Computed values

LiLaBi<sub>2</sub> (space group P4/nmm) was studied in r²SCAN+rVV10, where its centre of gravity of the occupied Bi 6p states with respect to the Fermi energy equals -1.81 eV. La<sub>4</sub>GeBiS<sub>2</sub> (space group P2/m) was studied in r²SCAN+rVV10, where its centre of gravity of the occupied S 3p states with respect to the Fermi energy equals -4.24 eV. Within r²SCAN+rVV10, CsGdAuTe<sub>3</sub> (space group Cmcm) is found to have a centre of gravity of the occupied Au 5d states with respect to the Fermi energy of -3.94 eV, a number of electrons in occupied 5s states per Te atom of 1.8, a centre of gravity of the occupied Te 5s states with respect to the Fermi energy of -10.58 eV, a number of electrons in occupied 5p states per Te atom of 4.6 and a centre of gravity of the occupied Te 5p states with respect to the Fermi energy of -1.85 eV. Y<sub>8</sub>As<sub>3</sub>Se<sub>5</sub> (space group R-3m) was studied in DFT-r2SCAN, where its centre of gravity of the occupied Se 4p states with respect to the Fermi energy equals -5.04 eV. PbTaSe<sub>2</sub> (space group P-6m2) was studied in DFT-r2SCAN, where its centre of gravity of the occupied Se 4p states with respect to the Fermi energy equals -3.64 eV. Within DFT-r2SCAN, Zn<sub>2</sub>SiAs<sub>3</sub> (space group Imm2) is found to have a centre of gravity of the occupied As 4p states with respect to the Fermi energy of -2.79 eV. ThSiSe (space group I4/mmm) was studied in DFT-r2SCAN, where its centre of gravity of the occupied Se 4p states with respect to the Fermi energy equals -3.62 eV. AgAsSe (space group P2<sub>1</sub>) was studied in DFT-r2SCAN, where its centre of gravity of the occupied Se 4p states with respect to the Fermi energy equals -3.11 eV. Within r²SCAN+rVV10, CaInBi<sub>2</sub> (space group P4/mmm) is found to have a centre of gravity of the occupied Bi 6p states with respect to the Fermi energy of -2.72 eV. Y8Sn3AsTe4 (space group R-3m) was studied in r²SCAN+rVV10, where its centre of gravity of the occupied Te 5p states with respect to the Fermi energy equals -3.97 eV. Sn<sub>3</sub>Te<sub>2</sub>Se (space group C2/c) was studied in r²SCAN+rVV10, where its centre of gravity of the occupied Te 5p states with respect to the Fermi energy equals -3.40 eV, its number of electrons in occupied 4p states per Se atom equals 4.5 and its centre of gravity of the occupied Se 4p states with respect to the Fermi energy equals -3.55 eV. LaFe<sub>2</sub>C<sub>2</sub> (space group Fddd) was studied in DFT-r2SCAN, where its centre of gravity of the occupied C 2p states with respect to the Fermi energy equals -4.36 eV. ScHf<sub>3</sub>C<sub>2</sub>Se<sub>2</sub> (space group P3m1) was studied in DFT-r2SCAN, where its centre of gravity of the occupied Se 4p states with respect to the Fermi energy equals -4.60 eV. Ba<sub>2</sub>PdPaS<sub>5</sub> (space group Cmc2<sub>1</sub>) was studied in r²SCAN+rVV10, where its centre of gravity of the occupied Pa 5f states with respect to the Fermi energy equals -2.00 eV, its number of electrons in occupied 3p states per S atom equals 4.8 and its centre of gravity of the occupied S 3p states with respect to the Fermi energy equals -2.90 eV. Within r²SCAN+rVV10, AgSnSeS (space group P4mm) is found to have a centre of gravity of the occupied Se 4p states with respect to the Fermi energy of -3.78 eV, a number of electrons in occupied 3p states per S atom of 4.8 and a centre of gravity of the occupied S 3p states with respect to the Fermi energy of -3.12 eV. La<sub>6</sub>Sb<sub>2</sub>PSe<sub>3</sub> (space group C2/m) was studied in r²SCAN+rVV10, where its centre of gravity of the occupied Sb 5p states with respect to the Fermi energy equals -2.33 eV, its number of electrons in occupied 3p states per P atom equals 3.8, its centre of gravity of the occupied P 3p states with respect to the Fermi energy equals -2.67 eV, its number of electrons in occupied 4p states per Se atom equals 4.5 and its centre of gravity of the occupied Se 4p states with respect to the Fermi energy equals -4.21 eV.